Calculated properties

compound  case  method  remark  result
amorphous HfO2 with 6.7 OH per 100 Å² of surface  reaction GaMe3 → GaMe2* + Me* (GaMe3 = trimethylgallium), 1.19 nm² surface unit cell  r2SCAN+rVV10  one patch of a glass that a learned potential made  Bader charge of the reacting Hf atom at the transition state 2.67 e; Bader charge of the reacting O atom at the transition state -1.31 e; Bader charge of the reacting Ga atom at the transition state 1.49 e; Bader charge of the reacting C atom at the transition state -0.54 e
pristine Ru(0001)  reaction HfCl4 → HfCl3* + Cl* at a full inhibitor layer of isopropanol (bound by iPrOH → C3H7O* + ½ H2; 3.8 per nm²), 1.57 nm² surface unit cell  r2SCAN+rVV10  the inhibitors move aside, over an unknown barrier  Bader charge of the reacting Hf atom at the transition state 2.20 e; Bader charge of the reacting Cl atom at the transition state -0.60 e
α-cristobalite SiO2(101) with 4.9 single silanols per nm²  reaction O-Hf(C5H5)(NMe2)2* + HCOOH → O-Hf(C5H5)(NMe2)(O2CH)* + HNMe2 (co-reactant's ligand exchange; following O-H* + HfCp(NMe2)3 → O-Hf(C5H5)(NMe2)2* + HNMe2; the grafted Hf is bonded to one O of the surface), 1.63 nm² cell  r2SCAN+rVV10  -  Bader charge of the reacting Hf atom at the transition state 2.45 e; Bader charge of the reacting N atom at the transition state -1.25 e; Bader charge of the reacting H atom at the transition state 0.60 e
bare W(110)  reaction Hf(OiPr)4 → Hf(OiPr)3* + OiPr* (Hf(OiPr)4 = tetraisopropoxohafnium) at a full inhibitor layer of acetylacetone (enol) (bound by Hacac → C5H7O2* + ½ H2; 2.7 per nm²), 1.48 nm² cell  r2SCAN+rVV10  an unconfirmed saddle  Bader charge of the reacting Hf atom at the transition state 2.64 e; Bader charge of the reacting O atom at the transition state -1.19 e
pristine Cu(111)  reaction HfCl4 → HfCl3* + Cl* at a full inhibitor layer of pyrrole (bound by pyrrole → C4H4N* + ½ H2; 4.0 per nm²), less one molecule per cell,, 1.48 nm² surface unit cell  r2SCAN+rVV10  an unconfirmed saddle; the inhibitors move aside, over an unknown barrier  Bader charge of the reacting Hf atom at the transition state 2.27 e; Bader charge of the reacting Cl atom at the transition state -0.61 e